Simulation summary

r2SCAN meta-GGA gives Lu2TaNbO8 (P2) an average electron effective mass of 3.53 m₀.

DFT-LDA gives MoWNi (P3m1) a near-Fermi-level density of states (DOS, window half-width ≈ 0.2 eV) of 1.060 states/eV per atom and a Fermi-surface average of v_F of 3.497 10⁵ m/s.

PET-MAD-S 1.6+D3(BJ) (machine-learned potential) gives cubic perovskite CsCaCl3 (Pm-3m) (-1.5% biaxial strain in the (110) plane) an E(ε) − E(0) of 2.439 meV per atom and a ⟨σ_∥⟩ (tension positive) of -0.860 GPa.

PET-OMAD-S (machine-learned potential) predicts that ordered In0.5Ga1.5O3 (R3) (+1% biaxial strain in the (0001) plane) has an E(ε) − E(0) of 2.636 meV per atom and a ⟨σ_∥⟩ (tension positive) of 3.980 GPa.